Calculated properties

## substitutional F at the O site in amorphous InGaZnO4 quenched at 270 K/ps, averaged over sites
HSE06 + transition-state theory with r2SCAN prefactors results
remark: a learned potential made the glass; not checked against measurements; a lower hop is often missed; one hop doesn't show how mobile it is; leaves out hops that are too fast for the theory, which lowers the mean
log10 of the F hopping rate in s⁻¹ over the lowest barrier, charge state +1, at 100 °C: -5.5
log10 of the F hopping rate in s⁻¹ over the lowest barrier, charge state +1, at 250 °C: -0.1
log10 of the F hopping rate in s⁻¹ over the lowest barrier, charge state +1, at 400 °C: 2.8

## Zr_Mo in a-MoN, averaged over sites
r2SCAN meta-GGA results
remark: not checked against measurements; a learned potential made the glass; some hops differ from the host atom's; sites were chosen for an easy hop of the host's atom
binding energy to a neighboring Mo vacancy (positive = attractive): 0.62 eV
excess activation energy of vacancy-mediated hopping over Mo's own (hop barrier difference less vacancy binding): -1.00 eV

## sapphire (alumina), As_O, net spin moment: 1 μB for charge 0, 0 μB for charge -1
HSE06 hybrid DFT results
remark: such values missed their lab check
emission linewidth at 0 K for electron capture by the 0 charge state: 0.72 eV
PL FWHM (0 K, hole capture, initial charge -1): 0.70 eV

## (0001)-oriented beta-Si3N4 with surface concentrations of 6.0 NH2/nm2 and 6.0 NH/nm2, reaction Ga-N-H* + TiCl4 → Ga-N-TiCl3* + HCl (next cycle's ligand exchange; following N-H* + GaMe3 → N-GaMe2* + CH4 and then N-GaMe2* + NH3 → N-GaMe(NH2)* + CH4 and then N-GaMe(NH2)* + NH3 → N-Ga(NH2)2* + CH4; the grafted Ga is bonded to one N and one NH2 of the surface), slab area 1.50 nm² per cell
r2SCAN+rVV10 results
post-reaction bond distance R(Ti-N) of the newly formed bond: 1.76 Å

## zinc blende gallium arsenide, Bi_As, charge-neutral
PBEsol (partly with r2SCAN force constants) + T-matrix results
remark: not checked against measurements
lowest resonance frequency of phonon scattering from scattering phase shifts, sharp and broad resonances alike: 1.5 THz

## cubic Mg3CdTe4 [P-43m], Mo_i, chemically ordered alloy
r2SCAN+rVV10 with HSE06 band edges results
remark: a lower state may be missing
zero-phonon line for electron capture in charge state +2: 1.83 eV
structural relaxation energy after a defect of charge +2 captures an electron: 0.69 eV
emission linewidth at 300 K for electron capture by the +2 charge state: 0.45 eV

## hydroxylated α-cristobalite SiO2(101) with 4.9 single silanols per nm², reaction O-H* + O-Hf(NEtMe)3* → (O)2Hf(NEtMe)2* + HNEtMe (later ligand exchange; following O-H* + Hf(NEtMe)4 → O-Hf(NEtMe)3* + HNEtMe; the grafted Hf is bonded to one O and one OH of the surface), periodic surface cell, 1.63 nm²
ωB97M-V//r2SCAN+rVV10 results
remark: r2SCAN+rVV10 missed its lab check on barriers
highest minimum-to-saddle barrier: 0.07 eV

## aqueous H3PO4 etching step that cleaves the Sb-O bond of Sb(OH)2-OSb(OH)2, a cluster representing the native oxide of an III-V compound of Sb, associative alternative to the lowest reaction path identified, at 1 M etchant with 3 more explicit waters
r2SCAN-D4/SMD//B3LYP-D4 results
remark: this method missed its lab check; rough, as a constrained structure stands in for a saddle
Gibbs free energy barrier at 25 °C (largest rise from the reactants or any preceding minimum): 29.1 kJ/mol